Computed values

* Si-site Hf near the boundary between SiO2 and polar-face 4H-SiC, 2.5 Å into the amorphous SiO2 from interface 2, the C face, (000-1), of 4H-SiC against SiO2, at a site bonded to 1 C + 3 O: HSE (remark: one site in one model; a metastable level; includes a wider rearrangement of the stack; its rebonding leaves an atom further out short of a bond; this method missed its lab check) vertical (+1 → 0) level relative to the valence band maximum of 4H-SiC 2.31 eV, Franck-Condon shift in the final state of the +1 → 0 charge transition 0.63 eV, mass-weighted displacement ΔQ between charge states +1 and 0 1.8 amu^½ Å